First-principles data

[TASK] H interstitial defect near the HfO2–GaN(0001) interface, site in GaN, distance to interface 1 = 2.5 Å, GaN(0001) of Ga polarity next to HfO2, q = +1: bound to 1 N, q = -1: bound to 3 Ga (remark: one site in one model; the same calculation in HSE06 missed its lab check): Fermi level position above the GaN VBM where the stable charge state changes between +1 and -1 = 2.40 eV
[r2SCAN+rVV10] dimerized Si(100)-(2×1) with one terminal Si-F bond per dimer atom, etch step ClF(g) → Cl (on the site's own Si) + F (on a further Si and a further Si), with the surface's Si-Si parted (the first reaction of ClF near the Si-Si dimer bond of (*Si)2(*SiF)SiF), 1.18 nm² slab model (remark: this method missed its lab check on barriers; another bond may react more easily): ΔE‡_rev = 3.98 eV
[rev-vdW-DF2//r2SCAN+rVV10] (100) LiF surface, ligand transfer F* + BBr3 → Br* + BFBr2, which hands Br to a top Li atom (originally bonded to 5 F), A = 1.18 nm² per surface cell (remark: not checked against measurements): pre-reaction adsorption energy, negative for a bound state = -0.66 eV, ΔE (separated reactants → separated products) = -0.23 eV, ΔE_rxn (separated reactants → adsorbed products, before desorption) = -0.53 eV, product desorption energy = 0.30 eV
[r2SCAN on HSE06 geometries] θ-Al2O3, defect pair of hafnium on the aluminum site and an aluminum vacancy, charge 0, spin 1, on the Al site with 4 O at a mean 1.77 Å and the Al site with 4 O at a mean 1.77 Å, about Cs symmetry, nucleus: O with 2 Al at 1.79 to 1.89 Å, with the most spin, mean of 2 alike (remark: the ground state is unsure): ¹⁷O quadrupole coupling constant = -13.1 MHz, integrated spin magnetization in the atom's Voronoi volume = 0.777 electrons